Computed values

Crystal  Space group  System  Theory  Remark  Result
bilayer of a-Al2O3 on top of a-InGaZn4O7  -  Zn atom (bonded to 2 O at 2.00 to 2.15 Å and 1 Al at 2.77 Å; 1.2 Å from the defect's centre; 0.6 Å into the amorphous InGaZn4O7 from the interface) at an O vacancy (charge 0; 0.1 Å into the amorphous Al2O3 from the interface) in a stack  PBEsol ΔSCF on HSE06 geometries  atoms' shifts narrowly missed their lab check; one small model of the interface; includes a wider rearrangement of the stack  Zn 2p chemical shift from the average binding energy in the bulk-like region of the amorphous InGaZn4O7 in the absence of the defect 0.13 eV; initial-state term of the Zn 2p XPS chemical shift, measured from the mean peak position within the amorphous InGaZn4O7 layer of the model without the defect 0.85 eV; core-hole relaxation contribution to the Zn 2p chemical shift vs. the defect-free a-InGaZn4O7 interior average -0.72 eV
amorphous In-Ga-Zn oxide (In:Ga:Zn = 1:1:2)  -  Zn atom (neighbours O at 1.86, 1.89 and 1.96 Å; nearest metal Ga at 2.94 Å; 2.38 Å from the defect) at an O vacancy (charge +2; the missing O was bonded to 1 In and 2 Zn; nearest metals Zn at 2.0 Å, Zn at 2.4 Å, In at 2.7 Å, Ga at 3.1 Å and Ga at 3.5 Å)  HSE06 ΔSCF on r²SCAN geometries  not checked against measurements; a learned potential made the glass; without the cell's charged background, about 0.2 eV higher per unit of positive charge  Zn 2p core-level shift (CLS) from the mean Zn binding energy in the pristine film 1.05 eV
a-In–Ga–Zn–O with cation ratio In:Ga:Zn = 2:3:1  -  Zn atom (neighbours O at 2.01, 2.10, 2.11, 2.14 and 2.19 Å; nearest metal Zn at 3.01 Å), quenched sample no. 3, free of defects  LAK ΔSCF on r²SCAN geometries  not checked against measurements; a learned potential made the glass  Zn 2p core-level shift (CLS) from the mean Zn binding energy in the pristine film 0.18 eV
cubic gallium(III) phosphide  -  hydrogen–zinc complex (H_{i}–Zn_{Ga}), charge 0, atom: Zn with 1 H at 1.89 Å and 3 P at 2.29 Å, part of the defect  PBEsol ΔSCF on r²SCAN geometries  such values missed their lab check, which had only other elements; one k-point can split like atoms by about 0.3 eV  Zn 2p core-level binding energy shift relative to substitutional Zn on the Ga site in charge state -1 0.87 eV
bilayer of a-SiO2 on top of a-InGaZnO4  -  Zn atom (bonded to 3 O at 1.86 to 2.25 Å, 1 Zn at 2.59 Å and 1 Ga at 2.79 Å; 1.7 Å from the defect's centre; 0.8 Å into the amorphous InGaZnO4 from the interface) at an O vacancy (charge 0; 2.2 Å into the amorphous InGaZnO4 from the interface) in a stack  HSE06 ΔSCF  atoms' shifts narrowly missed their lab check; one small model of the interface  Zn 2p chemical shift from the average binding energy in the bulk-like region of the amorphous InGaZnO4 in the absence of the defect 0.27 eV
gallium zinc oxide (amorphous, 2 Ga per 1 Zn)  -  Zn atom (with a share of the trapped electrons; neighbours O at 1.95, 1.98 and 2.06 Å; nearest metal Ga at 2.31 Å; 2.45 Å from the defect) at interstitial H (charge -1; as a hydroxyl; nearest metals Zn at 2.2 Å, Zn at 2.5 Å, Ga at 2.5 Å, Ga at 2.7 Å and Ga at 2.7 Å)  LAK ΔSCF on r²SCAN geometries  not checked against measurements; a learned potential made the glass; the structure isn't a minimum in HSE06; metals trap two of the electrons; includes a lasting rearrangement of the glass; without the cell's charged background, about 0.2 eV higher per unit of positive charge  Zn 2p core-level shift (CLS) from the mean Zn binding energy in the pristine film -0.43 eV
indium zinc oxide (amorphous, 1 In per 5 Zn)  -  Zn atom (with a share of the trapped electrons; neighbours O at 1.93, 2.00 and 2.05 Å; nearest metal Zn at 2.43 Å; 4.16 Å from the defect) at interstitial H (charge -1; as a hydroxyl; nearest metals Zn at 2.4 Å, Zn at 2.4 Å, Zn at 2.5 Å, Zn at 2.6 Å and Zn at 2.6 Å)  LAK ΔSCF on r²SCAN geometries  not checked against measurements; a learned potential made the glass; it may ionize in a larger cell; metals trap two of the electrons, and in HSE06 such forms are almost never as stable as charge +1; includes a lasting rearrangement of the glass; without the cell's charged background, about 0.2 eV higher per unit of positive charge  Zn 2p core-level shift (CLS) from the mean Zn binding energy in the pristine film -0.28 eV
zincblende zinc sulphide  F-43m  phosphorus-on-sulfur substitution (P_{S}), charge +3, atom: Zn with 3 S at 2.20 to 2.61 Å and 1 P at 2.35 Å, 2.4 Å from the defect  HSE06 ΔSCF on r²SCAN geometries  such values missed their lab check, which had only other elements  Zn 2p core-level binding energy shift from the defect-free crystal 1.56 eV